{"compound": "Sr3Ta2TiO9", "space_group": "P-3m1, no. 164", "system": "V_O^0 center (next to 1 Ta and 1 Ti), 30-atom supercell", "method": "r2SCAN", "density of states within about 0.4 eV of the Fermi energy [states/eV per atom]": 0.306}
{"compound": "gamma-Ti3O5", "space_group": "C2/c, no. 15", "system": "Pt_Ti center (site 2 of 2), substituted fraction x = 1/12", "method": "PBEsol", "density of states within about 0.4 eV of the Fermi energy [states/eV per atom]": 0.476}
{"compound": "ThRh2B2C", "space_group": "I4/mmm, no. 139", "method": "r2SCAN", "density of states within about 0.4 eV of the Fermi energy [states/eV per atom]": 0.201}
{"compound": "U2Fe2Sn", "space_group": "P4/mbm, no. 127", "method": "LDA+SOC", "remark": "doubtful: the average over energy may be far from the value at the Fermi level itself, and can even change the other way", "density of states within about 0.4 eV of the Fermi energy [states/eV per atom]": 1.590}
{"compound": "CaAg2Zn2", "space_group": "I4/mmm", "method": "r2SCAN+D4+SOC", "density of states within about 0.4 eV of the Fermi energy [states/eV per atom]": 0.408}
{"compound": "ordered SnS1.75Te0.25", "space_group": "Pm, no. 6", "system": "S_Sn^0 center (site 1 of 4), 24-atom supercell", "method": "optB86b-vdW", "density of states within about 0.4 eV of the Fermi energy [states/eV per atom]": 0.139}
{"compound": "Ag7Sn", "space_group": "Fm-3m, no. 225", "system": "Pb_Sn center, substituted fraction x = 1/4", "method": "HSE06", "remark": "doubtful", "density of states within about 0.4 eV of the Fermi energy [states/eV per atom]": 0.260}
{"compound": "Hf3Fe2In3", "space_group": "P31m, no. 157", "system": "Ga_In center, substituted fraction x = 1/9", "method": "TASK", "density of states within about 0.4 eV of the Fermi energy [states/eV per atom]": 0.663}